{"compound": "a-InGaZnO (In:Ga:Zn = 2:1:3)", "system": "O atom (neighbours Ga at 1.89 Å (which has 5 O), Zn at 2.01 Å (4 O), In at 2.20 Å (5 O), In at 2.21 Å (5 O); 2.87 Å from the defect) at an O vacancy with one H 2.9 Å away (charge 0; as H on metal; the missing O was bonded to 3 In; the metals nearest to the vacant site are In at 2.1 Å, In at 2.5 Å, In at 2.6 Å, Ga at 2.7 Å and Ga at 3.1 Å)", "method": "LAK on r²SCAN geometries", "remark": "not checked against measurements; a learned potential made the glass; the structure isn't a minimum in HSE06; it may ionize in a larger cell; this form is never the stable one in HSE06", "contact hyperfine parameter for O-17 [MHz]": -62.1, "principal ¹⁷O HFCC (smallest in magnitude) [MHz]": -51.3, "¹⁷O hyperfine coupling Ayy (intermediate-magnitude principal value) [MHz]": -51.7, "principal ¹⁷O hyperfine coupling constant of largest magnitude [MHz]": -83.3}
{"compound": "amorphous In-Ga oxide (In:Ga = 1:1)", "system": "O atom (neighbours Ga at 1.83 Å (which has 4 O), Ga at 1.86 Å (3 O), Ga at 2.07 Å (5 O); 3.28 Å from the defect) at an O vacancy holding one H (charge 0; as H on metal; the missing O was bonded to 2 In and 1 Ga; nearest metals Ga at 2.0 Å, In at 2.0 Å, In at 2.1 Å, In at 3.7 Å and Ga at 3.7 Å)", "method": "LAK on r²SCAN geometries", "remark": "not checked against measurements; a learned potential made the glass; it may ionize in a larger cell; this form is never the stable one in HSE06", "contact hyperfine parameter for O-17 [MHz]": -99.0, "principal ¹⁷O HFCC (smallest in magnitude) [MHz]": -88.0, "¹⁷O hyperfine coupling Ayy (intermediate-magnitude principal value) [MHz]": -88.0, "principal ¹⁷O hyperfine coupling constant of largest magnitude [MHz]": -121}
{"compound": "amorphous In-Ga-Zn oxide (In:Ga:Zn = 1:3:6)", "system": "O atom (neighbours Ga at 1.88 Å (which has 4 O), Ga at 1.90 Å (3 O), Ga at 1.94 Å (4 O); 3.78 Å from the defect) at an O vacancy holding one H (charge 0; as H on metal; the missing O was bonded to 1 Ga and 3 Zn; nearest metals Zn at 1.8 Å, Zn at 2.0 Å, Ga at 2.2 Å, Zn at 2.5 Å and Zn at 3.2 Å)", "method": "LAK on r²SCAN geometries", "remark": "not checked against measurements; a learned potential made the glass; this form is never the stable one in HSE06", "contact hyperfine parameter for O-17 [MHz]": -149, "principal ¹⁷O HFCC (smallest in magnitude) [MHz]": -134, "¹⁷O hyperfine coupling Ayy (intermediate-magnitude principal value) [MHz]": -134, "principal ¹⁷O hyperfine coupling constant of largest magnitude [MHz]": -179}
{"compound": "amorphous In-Ga-Zn oxide (In:Ga:Zn = 3:1:2)", "system": "O atom (neighbours Ga at 1.88 Å (which has 3 O), Ga at 1.90 Å (4 O), Ga at 1.95 Å (4 O); 2.96 Å from the defect) at an O vacancy with one H 2.2 Å away (charge 0; as H on metal; the missing O was bonded to 2 In and 1 Ga; the metals nearest to the vacant site are Ga at 1.7 Å, In at 2.0 Å, In at 2.4 Å, Ga at 3.4 Å and Zn at 3.5 Å)", "method": "DFT (r2SCAN)", "remark": "not checked against measurements; a learned potential made the glass; this form is never the stable one in HSE06", "contact hyperfine parameter for O-17 [MHz]": -46.5, "principal ¹⁷O HFCC (smallest in magnitude) [MHz]": -37.7, "¹⁷O hyperfine coupling Ayy (intermediate-magnitude principal value) [MHz]": -38.1, "principal ¹⁷O hyperfine coupling constant of largest magnitude [MHz]": -63.7}